Simulation summary

When Pbcn-phase HfO2 with Sr substituting 3.12% of the cations, compensated by O vacancies at 1.56% of O sites (epitaxially strained to the (001) plane of the polar phase at -3% biaxial strain, in its own lowest-energy orientation, single Hf31SrO63 SQS) is calculated with r2SCAN+rVV10, the volume per cation is 35.69 Å3 and the mean in-plane stress (tensile positive) is -6.6 GPa.
When the removal of one surface atom as AlCl(g) on bare Al(110) following chlorine adsorption, 8.9 × 10¹⁴ cm⁻² Cl added (simulation cell with a 0.90 nm² cross-section parallel to the surface) is calculated with r2SCAN+rVV10 (remark: not checked against measurements; a rebuilt layer, which a real surface needn't reach; an upper bound), the removal energy at the easiest site found, with any ligands taken from the surface is 2.29 eV.